Calculated properties

* 5-cation-layer unsupported (110) slab of polar Pmn2_1 HfO<sub>2</sub>, Miller indices refer to a 3.4 × 5.1 × 3.8 Å cell, 2 O per 47 Å² cell on each surface replaced by 2 F each: r²SCAN+rVV10 (remark: not checked against measurements) spacing between cation layers 1 and 2 (counted from the surface, mean of both faces) 2.852 Å, spacing between cation layers 2 and 3 (counted from the surface, mean of both faces) 2.845 Å
* free-standing (110)-cut membrane of rutile-structured GeO<sub>2</sub> (P42/mnm) comprising 4 cationic layers, 2×1 cell, with 2 × (O replaced by 2 F) on each face per 36 Å² cell: r²SCAN+rVV10 (remark: not checked against measurements) spacing between cation layers 1 and 2 (counted from the surface, mean of both faces) 3.122 Å, spacing between cation layers 2 and 3 (counted from the surface, mean of both faces) 3.108 Å
* 3-cation-layer unsupported (112) slab of anatase TiO<sub>2</sub> (space group I41/amd), zero adsorbate coverage: r²SCAN+rVV10 (remark: not checked against measurements) spacing between cation layers 1 and 2 (counted from the surface, mean of both faces) 2.264 Å
* a free-standing (100) film of 8 cation layers cut from α-PbO2-type (Pbcn) SnO2, indexed on a 4.7 × 5.7 × 5.2 Å cell, bare: r²SCAN+rVV10 (remark: not checked against measurements) spacing between cation layers 1 and 2 (counted from the surface, mean of both faces) 2.337 Å, spacing between cation layers 2 and 3 (counted from the surface, mean of both faces) 2.351 Å, spacing between cation layers 3 and 4 (counted from the surface, mean of both faces) 2.357 Å, spacing between cation layers 4 and 5 (counted from the surface, mean of both faces) 2.354 Å
* (-201) slab in vacuum with 8 cation layers cleaved from bulk θ-Al<sub>2</sub>O<sub>3</sub> (space group C2/m), bare slab, Miller indices for a 11.8 × 2.9 × 5.6 Å cell: r²SCAN+rVV10 (remark: not checked against measurements) spacing between cation layers 1 and 2 (counted from the surface, mean of both faces) 1.592 Å, spacing between cation layers 2 and 3 (counted from the surface, mean of both faces) 2.794 Å, spacing between cation layers 3 and 4 (counted from the surface, mean of both faces) 1.728 Å, spacing between cation layers 4 and 5 (counted from the surface, mean of both faces) 2.788 Å
* a free-standing (111) film of 2 cation layers cut from monoclinic (P21/c) ZrO2, with 4 × (O replaced by 2 F) on each face per 49 Å² cell: r²SCAN+rVV10 (remark: not checked against measurements) spacing between cation layers 1 and 2 (counted from the surface, mean of both faces) 2.850 Å
* free-standing (11-20)-cut membrane of corundum-structured Ga<sub>2</sub>O<sub>3</sub> (R-3c) comprising 6 cationic layers, Miller indices referred to a 5.0 × 5.0 × 13.4 Å cell, 2 H<sub>2</sub>O adsorbed per 39 Å² surface cell on each side: r²SCAN+rVV10 (remark: not checked against measurements) spacing between cation layers 1 and 2 (counted from the surface, mean of both faces) 2.513 Å, spacing between cation layers 2 and 3 (counted from the surface, mean of both faces) 2.493 Å, spacing between cation layers 3 and 4 (counted from the surface, mean of both faces) 2.496 Å
* a free-standing (011) film of 8 cation layers cut from polar orthorhombic (Pca21) Hf0.5Zr0.5O2, polar axis c, Hf and Zr in alternate planes, 1×2 cell, with 3 × (OH⁻ added on the positive face and H⁺ added on the negative face) per 75 Å² cell: r²SCAN+rVV10 (remark: not checked against measurements; it may have no barrier to the lower form; only metastable) spacing between cation layers 1 and 2 (counted from the polarization's positive face) 1.451 Å, spacing between cation layers 2 and 3 (counted from the polarization's positive face) 1.890 Å, spacing between cation layers 3 and 4 (counted from the polarization's positive face) 1.709 Å, spacing between cation layers 4 and 5 (counted from the polarization's positive face) 1.774 Å, spacing between cation layers 5 and 6 (counted from the polarization's positive face) 1.779 Å, spacing between cation layers 6 and 7 (counted from the polarization's positive face) 1.802 Å